Relaxed structures from a DFT study of the reaction N2H4 → NHNH2* + H* (dissociative adsorption) on bare Ti(0001)

They can include metastable forms and reference structures, such as a clean host or a free molecule. Learned potentials proposed many of the starting structures, and made any amorphous part.

A slab (H4N2Ti64, net moment 0.9 μB), relaxed in r2SCAN+rVV10 with the first 32 atoms held:
70
Lattice="11.7103 0 0 -5.8552 10.1414 0 0 0 25" pbc="T T F"
Ti 0 1.69 6
Ti 2.928 1.69 6
Ti 5.855 1.69 6
Ti 8.783 1.69 6
Ti -1.464 4.226 6
Ti 1.464 4.226 6
Ti 4.391 4.226 6
Ti 7.319 4.226 6
Ti -2.928 6.761 6
Ti 0 6.761 6
Ti 2.928 6.761 6
Ti 5.855 6.761 6
Ti -4.391 9.296 6
Ti -1.464 9.296 6
Ti 1.464 9.296 6
Ti 4.391 9.296 6
Ti 1.464 0.845 8.313
Ti 4.391 0.845 8.313
Ti 7.319 0.845 8.313
Ti 10.246 0.845 8.313
Ti 0 3.381 8.313
Ti 2.928 3.381 8.313
Ti 5.855 3.381 8.313
Ti 8.783 3.381 8.313
Ti -1.464 5.916 8.313
Ti 1.464 5.916 8.313
Ti 4.391 5.916 8.313
Ti 7.319 5.916 8.313
Ti -2.928 8.451 8.313
Ti 0 8.451 8.313
Ti 2.928 8.451 8.313
Ti 5.855 8.451 8.313
Ti 8.778 1.616 10.746
Ti 2.862 1.711 10.721
Ti -1.414 4.257 10.731
Ti -1.488 9.238 10.716
Ti -0.034 1.707 10.768
Ti 5.949 1.735 10.825
Ti 1.496 4.249 10.778
Ti 4.419 4.15 10.783
Ti 7.254 4.24 10.756
Ti -2.927 6.729 10.768
Ti 0.028 6.771 10.778
Ti 2.911 6.753 10.761
Ti 5.862 6.787 10.761
Ti -4.387 9.294 10.784
Ti 4.423 9.292 10.769
Ti 1.416 9.354 10.782
Ti 4.35 0.827 12.798
Ti 8.818 3.381 12.802
Ti 4.388 5.892 12.928
Ti 2.909 8.463 12.932
Ti 1.435 0.841 12.968
Ti 10.253 0.844 12.977
Ti 0.028 3.386 12.965
Ti 2.94 3.365 12.97
Ti -1.453 5.93 12.969
Ti 1.46 5.92 13.001
Ti 7.321 5.916 12.96
Ti -2.938 8.429 12.976
Ti 5.856 8.444 12.995
Ti -0.012 8.48 12.953
Ti 7.379 0.861 13.148
Ti 5.853 3.416 13.152
N 6.762 1.413 15.295
N 6.393 2.818 15.307
H 5.896 0.875 15.369
H 7.257 3.354 15.41
H 7.356 1.177 16.091
H 5.781 3.036 16.093

A slab (H4N2Ti64, net moment 4.2 μB), relaxed in r2SCAN+rVV10 with the first 32 atoms held:
70
Lattice="11.7103 0 0 -5.8552 10.1414 0 0 0 25" pbc="T T F"
Ti 0 1.69 6
Ti 2.928 1.69 6
Ti 5.855 1.69 6
Ti 8.783 1.69 6
Ti -1.464 4.226 6
Ti 1.464 4.226 6
Ti 4.391 4.226 6
Ti 7.319 4.226 6
Ti -2.928 6.761 6
Ti 0 6.761 6
Ti 2.928 6.761 6
Ti 5.855 6.761 6
Ti -4.391 9.296 6
Ti -1.464 9.296 6
Ti 1.464 9.296 6
Ti 4.391 9.296 6
Ti 1.464 0.845 8.313
Ti 4.391 0.845 8.313
Ti 7.319 0.845 8.313
Ti 10.246 0.845 8.313
Ti 0 3.381 8.313
Ti 2.928 3.381 8.313
Ti 5.855 3.381 8.313
Ti 8.783 3.381 8.313
Ti -1.464 5.916 8.313
Ti 1.464 5.916 8.313
Ti 4.391 5.916 8.313
Ti 7.319 5.916 8.313
Ti -2.928 8.451 8.313
Ti 0 8.451 8.313
Ti 2.928 8.451 8.313
Ti 5.855 8.451 8.313
Ti 0.038 1.677 10.741
Ti 5.807 1.712 10.719
Ti 8.825 1.726 10.737
Ti 1.494 4.2 10.741
Ti -0.009 6.707 10.739
Ti -1.505 9.328 10.721
Ti 2.954 1.674 10.786
Ti -1.476 4.232 10.792
Ti 7.318 4.203 10.785
Ti 4.387 4.267 10.779
Ti -2.908 6.773 10.785
Ti 2.909 6.817 10.812
Ti 5.866 6.755 10.767
Ti -4.432 9.28 10.777
Ti 1.449 9.305 10.768
Ti 4.332 9.284 10.812
Ti 7.323 0.932 12.863
Ti 10.318 0.9 12.93
Ti 0.021 3.368 12.928
Ti 1.453 5.826 12.931
Ti -0.073 8.404 12.866
Ti 1.503 0.832 12.97
Ti 4.48 0.796 13
Ti 2.959 3.352 12.97
Ti 5.842 3.352 12.982
Ti 8.77 3.371 13.003
Ti -1.463 5.929 13.003
Ti 7.324 5.913 12.964
Ti 4.376 5.956 12.978
Ti 5.812 8.444 12.979
Ti -2.911 8.479 12.98
Ti 2.827 8.508 13.085
N 1.307 8.551 14.806
N 2.036 9.816 14.803
H 0.271 8.82 14.949
H 7.142 0.439 14.95
H 1.586 7.959 15.588
H 2.694 9.872 15.58

A slab (H4N2Ti64, net moment 0.9 μB), relaxed in r2SCAN+rVV10 with the first 32 atoms held:
70
Lattice="11.7103 0 0 -5.8552 10.1414 0 0 0 25" pbc="T T F"
Ti 0 1.69 6
Ti 2.928 1.69 6
Ti 5.855 1.69 6
Ti 8.783 1.69 6
Ti -1.464 4.226 6
Ti 1.464 4.226 6
Ti 4.391 4.226 6
Ti 7.319 4.226 6
Ti -2.928 6.761 6
Ti 0 6.761 6
Ti 2.928 6.761 6
Ti 5.855 6.761 6
Ti -4.391 9.296 6
Ti -1.464 9.296 6
Ti 1.464 9.296 6
Ti 4.391 9.296 6
Ti 1.464 0.845 8.313
Ti 4.391 0.845 8.313
Ti 7.319 0.845 8.313
Ti 10.246 0.845 8.313
Ti 0 3.381 8.313
Ti 2.928 3.381 8.313
Ti 5.855 3.381 8.313
Ti 8.783 3.381 8.313
Ti -1.464 5.916 8.313
Ti 1.464 5.916 8.313
Ti 4.391 5.916 8.313
Ti 7.319 5.916 8.313
Ti -2.928 8.451 8.313
Ti 0 8.451 8.313
Ti 2.928 8.451 8.313
Ti 5.855 8.451 8.313
Ti 7.322 4.271 10.739
Ti -1.502 9.277 10.739
Ti 4.43 9.274 10.741
Ti -0.01 1.71 10.765
Ti 2.937 1.713 10.764
Ti 5.915 1.655 10.788
Ti 8.72 1.656 10.792
Ti -1.448 4.207 10.763
Ti 1.465 4.223 10.795
Ti 4.373 4.21 10.761
Ti -2.929 6.765 10.778
Ti 0.023 6.751 10.761
Ti 2.901 6.757 10.762
Ti 5.858 6.763 10.777
Ti -4.39 9.29 10.777
Ti 1.467 9.369 10.788
Ti 4.406 0.837 12.917
Ti 10.229 0.837 12.924
Ti 5.867 3.377 12.911
Ti 8.768 3.375 12.918
Ti 0 8.459 12.911
Ti 2.926 8.464 12.917
Ti 1.465 0.848 12.952
Ti -0.002 3.38 12.994
Ti 2.932 3.378 12.996
Ti -1.463 5.912 12.954
Ti 1.464 5.914 12.995
Ti 4.387 5.915 12.952
Ti 7.319 5.924 12.986
Ti -2.93 8.45 12.99
Ti 5.859 8.452 12.989
Ti 7.316 0.845 13.259
N 7.341 0.845 15.497
H 5.552 0.036 15.823
H 5.546 1.64 15.825
H 7.853 0.042 15.856
H 7.846 1.652 15.856
N 6.052 0.84 16.212

A slab (H4N2Ti64, net moment 0.9 μB), relaxed in r2SCAN+rVV10 with the first 32 atoms held:
70
Lattice="11.7103 0 0 -5.8552 10.1414 0 0 0 25" pbc="T T F"
Ti 0 1.69 6
Ti 2.928 1.69 6
Ti 5.855 1.69 6
Ti 8.783 1.69 6
Ti -1.464 4.226 6
Ti 1.464 4.226 6
Ti 4.391 4.226 6
Ti 7.319 4.226 6
Ti -2.928 6.761 6
Ti 0 6.761 6
Ti 2.928 6.761 6
Ti 5.855 6.761 6
Ti -4.391 9.296 6
Ti -1.464 9.296 6
Ti 1.464 9.296 6
Ti 4.391 9.296 6
Ti 1.464 0.845 8.313
Ti 4.391 0.845 8.313
Ti 7.319 0.845 8.313
Ti 10.246 0.845 8.313
Ti 0 3.38 8.313
Ti 2.928 3.38 8.313
Ti 5.855 3.38 8.313
Ti 8.783 3.38 8.313
Ti -1.464 5.916 8.313
Ti 1.464 5.916 8.313
Ti 4.391 5.916 8.313
Ti 7.319 5.916 8.313
Ti -2.928 8.451 8.313
Ti 0 8.451 8.313
Ti 2.928 8.451 8.313
Ti 5.855 8.451 8.313
Ti 0.061 1.7 10.714
Ti 4.335 4.255 10.731
Ti 7.384 4.258 10.744
Ti 4.405 9.23 10.722
Ti 5.873 1.625 10.754
Ti 2.953 1.71 10.767
Ti 8.697 1.749 10.827
Ti -1.494 4.157 10.781
Ti 1.438 4.245 10.779
Ti 5.854 6.722 10.767
Ti -2.943 6.791 10.769
Ti 0.012 6.751 10.761
Ti 2.89 6.779 10.778
Ti -4.395 9.302 10.785
Ti -1.493 9.289 10.762
Ti 1.512 9.358 10.783
Ti 10.285 0.819 12.8
Ti 5.834 3.409 12.797
Ti -1.468 5.896 12.931
Ti 0.018 8.462 12.928
Ti 1.486 0.849 12.973
Ti 4.386 0.847 12.959
Ti -0.023 3.357 12.952
Ti 2.908 3.385 12.971
Ti 1.461 5.911 12.999
Ti 4.368 5.938 12.965
Ti 7.313 5.923 12.975
Ti 5.871 8.426 12.968
Ti -2.926 8.455 12.996
Ti 2.931 8.471 12.969
Ti 8.736 3.425 13.148
Ti 7.286 0.829 13.154
N 7.537 1.59 15.309
N 8.57 2.611 15.295
H 6.641 2.072 15.408
H 9.469 2.13 15.366
H 7.652 0.954 16.098
H 8.48 3.243 16.091

A slab (H4N2Ti64, net moment 3.1 μB), relaxed in r2SCAN+rVV10 with the first 32 atoms held:
70
Lattice="11.7103 0 0 -5.8552 10.1414 0 0 0 25" pbc="T T F"
Ti 0 1.69 6
Ti 2.928 1.69 6
Ti 5.855 1.69 6
Ti 8.783 1.69 6
Ti -1.464 4.226 6
Ti 1.464 4.226 6
Ti 4.391 4.226 6
Ti 7.319 4.226 6
Ti -2.928 6.761 6
Ti 0 6.761 6
Ti 2.928 6.761 6
Ti 5.855 6.761 6
Ti -4.391 9.296 6
Ti -1.464 9.296 6
Ti 1.464 9.296 6
Ti 4.391 9.296 6
Ti 1.464 0.845 8.313
Ti 4.391 0.845 8.313
Ti 7.319 0.845 8.313
Ti 10.246 0.845 8.313
Ti 0 3.381 8.313
Ti 2.928 3.381 8.313
Ti 5.855 3.381 8.313
Ti 8.783 3.381 8.313
Ti -1.464 5.916 8.313
Ti 1.464 5.916 8.313
Ti 4.391 5.916 8.313
Ti 7.319 5.916 8.313
Ti -2.928 8.451 8.313
Ti 0 8.451 8.313
Ti 2.928 8.451 8.313
Ti 5.855 8.451 8.313
Ti 0.038 1.679 10.725
Ti 2.893 1.697 10.735
Ti -2.932 6.793 10.738
Ti 5.835 6.761 10.749
Ti -1.474 9.262 10.743
Ti 1.478 9.333 10.724
Ti 4.377 9.263 10.745
Ti 5.852 1.689 10.773
Ti 8.75 1.743 10.784
Ti -1.517 4.187 10.777
Ti 4.423 4.226 10.777
Ti 7.35 4.185 10.792
Ti 1.457 4.258 10.769
Ti 0.027 6.75 10.782
Ti 2.904 6.755 10.791
Ti -4.388 9.305 10.794
Ti 4.339 0.828 12.885
Ti 10.267 0.847 12.861
Ti -0.015 3.376 12.923
Ti 2.937 3.378 12.939
Ti -1.48 5.909 12.922
Ti 7.313 5.928 12.901
Ti 1.462 0.849 12.986
Ti 7.329 0.807 13.036
Ti 5.878 3.383 13.012
Ti 1.465 5.896 13.016
Ti 4.387 5.93 12.973
Ti -2.921 8.44 12.984
Ti 5.848 8.443 12.962
Ti 0.046 8.492 12.967
Ti 2.877 8.474 12.99
Ti 8.798 3.394 13.161
H 1.456 9.29 14.091
N 7.085 2.375 14.502
H 6.405 2.049 15.191
N 8.212 2.989 15.203
H 8.715 2.304 15.762
H 7.907 3.769 15.78

A slab (H4N2Ti64, net moment 3.1 μB), relaxed in r2SCAN+rVV10 with the first 32 atoms held:
70
Lattice="11.7103 0 0 -5.8552 10.1414 0 0 0 25" pbc="T T F"
Ti 0 1.69 6
Ti 2.928 1.69 6
Ti 5.855 1.69 6
Ti 8.783 1.69 6
Ti -1.464 4.226 6
Ti 1.464 4.226 6
Ti 4.391 4.226 6
Ti 7.319 4.226 6
Ti -2.928 6.761 6
Ti 0 6.761 6
Ti 2.928 6.761 6
Ti 5.855 6.761 6
Ti -4.391 9.296 6
Ti -1.464 9.296 6
Ti 1.464 9.296 6
Ti 4.391 9.296 6
Ti 1.464 0.845 8.313
Ti 4.391 0.845 8.313
Ti 7.319 0.845 8.313
Ti 10.246 0.845 8.313
Ti 0 3.381 8.313
Ti 2.928 3.381 8.313
Ti 5.855 3.381 8.313
Ti 8.783 3.381 8.313
Ti -1.464 5.916 8.313
Ti 1.464 5.916 8.313
Ti 4.391 5.916 8.313
Ti 7.319 5.916 8.313
Ti -2.928 8.451 8.313
Ti 0 8.451 8.313
Ti 2.928 8.451 8.313
Ti 5.855 8.451 8.313
Ti 0.008 1.703 10.743
Ti -2.898 6.788 10.748
Ti 5.842 6.789 10.735
Ti -1.492 9.298 10.73
Ti 4.413 9.276 10.746
Ti 2.917 1.715 10.753
Ti 5.92 1.686 10.799
Ti 8.738 1.689 10.784
Ti -1.483 4.207 10.77
Ti 1.486 4.237 10.785
Ti 4.404 4.191 10.773
Ti 7.311 4.234 10.769
Ti 0.02 6.736 10.778
Ti 2.896 6.759 10.769
Ti -4.393 9.284 10.78
Ti 1.472 9.349 10.763
Ti 1.466 0.842 12.949
Ti 10.263 0.841 12.898
Ti 4.381 0.873 12.921
Ti 4.401 5.911 12.926
Ti 7.321 5.964 12.891
Ti 0.002 8.468 12.906
Ti 2.917 8.457 12.936
Ti 0.007 3.388 12.956
Ti 2.954 3.37 13.016
Ti 5.835 3.368 13.041
Ti 8.774 3.361 13.005
Ti -1.477 5.9 12.959
Ti 1.466 5.904 13.007
Ti -2.914 8.463 12.974
Ti 5.857 8.452 12.981
Ti 7.342 0.782 13.148
H 4.395 2.483 14.069
N 7.314 2.843 14.504
N 7.251 1.544 15.175
H 7.38 3.576 15.213
H 6.393 1.457 15.714
H 8.062 1.398 15.771

A slab (H4N2Ti64, net moment 3.1 μB), relaxed in r2SCAN+rVV10 with the first 32 atoms held:
70
Lattice="11.7103 0 0 -5.8552 10.1414 0 0 0 25" pbc="T T F"
Ti 0 1.69 6
Ti 2.928 1.69 6
Ti 5.855 1.69 6
Ti 8.783 1.69 6
Ti -1.464 4.226 6
Ti 1.464 4.226 6
Ti 4.391 4.226 6
Ti 7.319 4.226 6
Ti -2.928 6.761 6
Ti 0 6.761 6
Ti 2.928 6.761 6
Ti 5.855 6.761 6
Ti -4.391 9.296 6
Ti -1.464 9.296 6
Ti 1.464 9.296 6
Ti 4.391 9.296 6
Ti 1.464 0.845 8.313
Ti 4.391 0.845 8.313
Ti 7.319 0.845 8.313
Ti 10.246 0.845 8.313
Ti 0 3.381 8.313
Ti 2.928 3.381 8.313
Ti 5.855 3.381 8.313
Ti 8.783 3.381 8.313
Ti -1.464 5.916 8.313
Ti 1.464 5.916 8.313
Ti 4.391 5.916 8.313
Ti 7.319 5.916 8.313
Ti -2.928 8.451 8.313
Ti 0 8.451 8.313
Ti 2.928 8.451 8.313
Ti 5.855 8.451 8.313
Ti 0.033 1.689 10.738
Ti 2.911 1.676 10.743
Ti -2.933 6.79 10.725
Ti -1.477 9.271 10.75
Ti 4.386 9.271 10.741
Ti 5.838 1.685 10.779
Ti 8.736 1.732 10.788
Ti -1.513 4.181 10.771
Ti 4.42 4.234 10.761
Ti 7.354 4.186 10.781
Ti 1.445 4.254 10.78
Ti 2.907 6.743 10.78
Ti 0.024 6.762 10.771
Ti 5.824 6.764 10.756
Ti -4.406 9.297 10.781
Ti 1.468 9.333 10.778
Ti 4.379 0.804 12.939
Ti 10.248 0.844 12.876
Ti -0.02 3.377 12.943
Ti 2.944 3.366 12.925
Ti -1.472 5.904 12.906
Ti 7.319 5.93 12.887
Ti 1.464 0.847 12.974
Ti 5.87 3.408 13.001
Ti 1.456 5.922 13.008
Ti 4.376 5.915 12.976
Ti -2.938 8.447 12.965
Ti 2.922 8.448 12.955
Ti -0.002 8.487 12.979
Ti 5.848 8.453 12.97
Ti 7.299 0.848 13.052
Ti 8.807 3.396 13.152
H -0.05 10.14 14.047
N 7.071 2.429 14.512
H 6.403 2.106 15.213
N 8.197 3.061 15.196
H 8.698 2.391 15.773
H 7.892 3.857 15.751

A slab (H4N2Ti64, net moment 3.1 μB), relaxed in r2SCAN+rVV10 with the first 32 atoms held:
70
Lattice="11.7103 0 0 -5.8552 10.1414 0 0 0 25" pbc="T T F"
Ti 0 1.69 6
Ti 2.928 1.69 6
Ti 5.855 1.69 6
Ti 8.783 1.69 6
Ti -1.464 4.226 6
Ti 1.464 4.226 6
Ti 4.391 4.226 6
Ti 7.319 4.226 6
Ti -2.928 6.761 6
Ti 0 6.761 6
Ti 2.928 6.761 6
Ti 5.855 6.761 6
Ti -4.391 9.296 6
Ti -1.464 9.296 6
Ti 1.464 9.296 6
Ti 4.391 9.296 6
Ti 1.464 0.845 8.313
Ti 4.391 0.845 8.313
Ti 7.319 0.845 8.313
Ti 10.246 0.845 8.313
Ti 0 3.38 8.313
Ti 2.928 3.38 8.313
Ti 5.855 3.38 8.313
Ti 8.783 3.38 8.313
Ti -1.464 5.916 8.313
Ti 1.464 5.916 8.313
Ti 4.391 5.916 8.313
Ti 7.319 5.916 8.313
Ti -2.928 8.451 8.313
Ti 0 8.451 8.313
Ti 2.928 8.451 8.313
Ti 5.855 8.451 8.313
Ti 0.011 1.666 10.732
Ti 2.893 1.703 10.746
Ti -2.917 6.787 10.744
Ti 5.842 6.765 10.739
Ti -1.48 9.27 10.735
Ti 5.85 1.679 10.769
Ti 8.755 1.744 10.801
Ti -1.512 4.204 10.762
Ti 4.415 4.222 10.772
Ti 7.34 4.184 10.787
Ti 1.476 4.253 10.78
Ti 0.019 6.734 10.767
Ti 2.909 6.775 10.785
Ti -4.378 9.296 10.78
Ti 1.487 9.322 10.773
Ti 4.379 9.276 10.754
Ti 4.351 0.82 12.891
Ti 10.233 0.82 12.924
Ti -0.016 3.372 12.907
Ti -1.462 5.905 12.933
Ti 7.315 5.935 12.895
Ti -0.001 8.459 12.927
Ti 1.45 0.849 12.969
Ti 7.339 0.834 13.036
Ti 2.949 3.374 12.961
Ti 5.872 3.378 13.007
Ti 1.476 5.925 13.005
Ti 4.384 5.921 12.956
Ti -2.927 8.451 12.981
Ti 2.925 8.481 13.015
Ti 5.859 8.453 12.952
Ti 8.83 3.433 13.148
H 8.825 0.03 14.067
N 7.054 2.379 14.502
H 6.396 2.05 15.211
N 8.207 2.979 15.173
H 8.717 2.284 15.712
H 7.923 3.752 15.77
